Simulation summary

crystal & symmetry & case & method & formation enthalpy [eV] \\
\hline
ordered Hf0.6Zr0.4N & Cm, no. 8 & point defect v_Zr× (site 2 of 2), 30 atoms per supercell, pure elements as reference & DFT-PBEsol & 3.41 \\